Computed values

When Mn3Ta2S8 (Pbam) is calculated with DFT (r2SCAN), the elastic shear modulus is 23.2 GPa, the Young's modulus of elasticity is 54.9 GPa, the Poisson's ratio is 0.18, the density ρ is 4.92 g/cm^3, the modulus of hydrostatic compression is 23.8 GPa and the universal anisotropic index is 2.0.

We ran r²SCAN+U shifted to the HSE06 gap on rhombohedral CoZrF₆ (#166) and found that its n_o(589 nm) is 1.47 and its real part of the refractive index for E ∥ c at 589 nm is 1.46.

We ran r²SCAN+rVV10 on triclinic C₂₆H₄₂N₄ (#2) and found that its C 2p orbital occupancy per atom is 2.9, its VBM-referenced center of mass of the occupied C 2p partial DOS is -5.89 eV, its H 1s orbital occupancy per atom is 0.7, its VBM-referenced center of mass of the occupied H 1s partial DOS is -6.14 eV, its N 2p orbital occupancy per atom is 3.2 and its VBM-referenced center of mass of the occupied N 2p partial DOS is -4.94 eV.

When PbCl3F4 (P-1) is calculated with r²SCAN+rVV10, the volume per atom is 19.9 Å3/atom.